DFT results

Q: What does PBEsol ΔSCF on r²SCAN+rVV10 geometries give for a surface W atom (bonded to H and 10 W, and to N of the adsorbate; 0.2 Å above the adsorbate-free surface's top heavy atom) beside reacted Ti(NMe2)4 (split into C8H23N4Ti (on W) and H (on W)) on adsorbate-free W (110) facet (adsorption density 0.88 nm⁻²) (remark: its lab check passed, but had no case like this; other products may be lower)?
A: The W 4f7/2 XPS peak position on a Fermi-referenced binding-energy scale calibrated with one measured line is 31.39 eV and the tungsten 4f7/2 core-electron binding energy shift (ΔCEBE) from the same level in the substrate is 0.00 eV.

Task: estimate the r²SCAN ΔSCF result for a W atom (bonded to 1 O at 2.05 Å and 6 W at 2.51 to 3.00 Å; 0.4 Å into the electrode from the electrode's outer plane) in a stack of amorphous HfO₂ sandwiched between W(110) electrodes with 6.2 additional O atoms/nm² (remark: atoms' shifts narrowly missed their lab check; one small model of the interface; the stack has a lower, rebuilt form).
Answer: Fermi-level-referenced W 4f7/2 binding energy (calibrated with one measured line) 30.70 eV and E_B(W 4f) − mean E_B(W 4f, electrode interior) -0.38 eV